Crystal	Symmetry	System	Method	Remark	Theoretical minimum direct energy gap [eV]
MgCd2SSe2	Imm2	(100) surface, 12.6 Å film	HSE	-	2.669
orthorhombic barium metasilicate(001) surface	-	18.7 Å thin film	HSE	-	5.351
Sb2OS2	Cmc21	(100) surface, 7.7 Å film	HSE	doubtful: the cells may differ in a second way, such as a distortion that only some of them made, so their differences needn't come from the stated change	2.152
Rb<sub>4</sub>CsF<sub>5</sub>	C2/m	-	r2SCAN+D3(BJ)-ATM	-	6.483